First-principles data

Task: estimate the rev-vdW-DF2 on r2SCAN+rVV10 geometries result for the reaction Si-Si + H2O → Si-OH + H-Si of one molecule with one Si-Si bond in hydrogenated amorphous silicon carbide (a-SiC:H, 42 at.% H, Si₄₀C₄₄H₆₀ cell) (mean of representative bonds, n = 3) (remark: barely checked against measurements; the glass is a bond-switching model; probably about 0.2 eV too low, to judge by coupled cluster on molecules; many such bonds gave no path).
Answer: energy of the activated complex relative to the free gas and the bare glass 2.52 eV and activation energy relative to the molecule's lowest-energy state next to the bond 2.70 eV

Q: What does HSE06 on r2SCAN+rVV10 geometries give for perovskite-type SrTiO₃ in which lanthanum replaces 1 of the strontium atoms and aluminum replaces 1 of the titanium atoms in 8 formula units (single SQS, zero stress, space group P1) (remark: not checked against measurements)?
A: The calculated band gap is 3.4 eV.

Task: estimate the rev-vdW-DF2 result for Ir(111) with subsurface interstitial N (most favorable subsurface site in the 2.15–4.3 Å depth range for the most weakly adsorbed atom at a coverage of 5.2 N atoms per nm² (3 per supercell), the rest left on the surface).
Answer: height of the nitrogen atom over the uppermost atoms of the pristine surface -3.63 Å, nearest-neighbor N–Ir distance 1.91 Å, d(N–N) to the nearest other atom of the adlayer 5.68 Å and Bader charge on N -0.81 e

Q: What does r2SCAN + T-matrix and Boltzmann transport give for a H interstitial in gallium phosphide (GaP) (N_defect = 1e20 cm^-3, charge state -1, free-carrier scattering omitted) (remark: this method missed its lab check on dopants that give free carriers; the defect's scattering is probably a little low; may not be converged in the phonon mesh)?
A: The lattice thermal conductivity (LTC) at T = 200 K is 55.4 W/(m K), the lattice thermal conductivity (LTC) at T = 400 K is 29.8 W/(m K) and the lattice thermal conductivity (LTC) at T = 600 K is 21.0 W/(m K).

Q: What does harmonic transition-state theory on rev-vdW-DF2 give for the reaction cyclo[CCCHCHCH]* → CCHCHCHC* on Al/Co-terminated CoAl(110) (remark: this method missed its lab check on barriers)?
A: The log10 of the forward rate coefficient in s⁻¹ at 200 °C is 8.0, the log10 of the forward rate coefficient in s⁻¹ at 300 °C is 8.8, the log10 of the forward rate coefficient in s⁻¹ at 400 °C is 9.5 and the log10(k_rev/s⁻¹) at 300 °C is -1.6.

Q: What does B2GP-PLYP-D3(BJ)//ωB97X-D3(BJ) give for the electron-induced dipolar dissociation of gaseous Sc(SH)₃ into Sc(SH)₂⁺ and SH⁻ (remark: not checked against measurements)?
A: The 0 K thermochemical threshold energy is 8.52 eV.

Task: estimate the RPBE//rev-vdW-DF2 result for the reaction Ru(dmbd)* + O* → Ru* + CH3C(CH2)C(CH3)CH2O* on Ru(10-15) (dmbd: 2,3-dimethylbutadiene) (remark: the saddle is only one stage's, and another may be higher; DFT didn't follow the whole path).
Answer: activation energy E_a (reference: reactants adsorbed separately) 2.37 eV

Task: estimate the DFT-PBEsol result for a Ruddlesden-Popper Sr₂TiO₄ supercell (4 f.u.) in which Ba replaces 4 of the Sr atoms (lowest arrangement found, stress-free, space group P4/nmm, the ideal Ruddlesden-Popper cell's axes a ≤ b) (remark: not checked against measurements).
Answer: lattice parameter a 3.929 Å, b-axis lattice constant 3.929 Å, cell parameter along the c axis 12.859 Å, formula unit volume V_fu 99.24 Å³ and mean octahedron–anion–octahedron bond angle 179.9 deg

Task: estimate the PBE0-D3(BJ)//ωB97X-D3(BJ) result for the gas-phase dissociative ionization e⁻ + GeH2MeCl → GeH2Me⁺ + Cl + 2 e⁻ (remark: not checked against measurements).
Answer: 0 K thermochemical threshold energy 11.53 eV

Q: What does transition-state theory on optB88-vdW//r2SCAN+rVV10 give for the reaction O-[C3H9Si]* + Ru(dmpd)2 → O-Ru(dmpd)* + [C3H9Si]dmpd (Ru(dmpd)2 = bis(2,4-dimethylpentadienyl)ruthenium) at a full inhibitor layer of (dimethylamino)trimethylsilane (bound by SiMe3(NMe2) + H* → SiC3H9* + C2H7N; 2.8 per nm²), less one molecule per cell, on amorphous SiO₂ film surface with an areal OH density of 4.1/nm² (supercell area 1.45 nm², p_gas = 10 Pa) (remark: not checked against measurements; from a constrained structure, not a true saddle; one patch of a glass that a learned potential made; the final products' energy is unknown; the slab has a lower form; with estimated vibrations)?
A: The log10(r_net / s⁻¹) per site at 150 °C, competing reactions neglected is -24.5, the log10(r_net / s⁻¹) per site at 250 °C, competing reactions neglected is -20.1 and the log10(r_net / s⁻¹) per site at 350 °C, competing reactions neglected is -17.0.

Task: estimate the RPBE result for a dangling bond on a Ga atom back-bonded to two As and one O, near the interface between Al₂O₃ and In₀.₅Ga₀.₅As(001) terminated by cations (0.5 Å into the In0.5Ga0.5As from interface 2, the lower cation-terminated (001) face of In0.5Ga0.5As against Al2O3, total charge 0, reaction: Ga-H + H′2 → Ga-H′ + HH′) (remark: one path at one site in one model; not checked against measurements).
Answer: E_TS − [E(neutral passivated site) + E(H₂, gas)] 1.14 eV and product-state energy referenced to the isolated neutral passivated defect and gaseous H₂ 0.51 eV

Task: estimate the CCSD(T)//ωB97X-D3(BJ) result for the gas-phase dissociative ionization e⁻ + TaCl3 → TaCl2⁺ + Cl + 2 e⁻ (remark: not checked against measurements; a ground state's spin is unsure).
Answer: 0 K thermochemical threshold energy 12.61 eV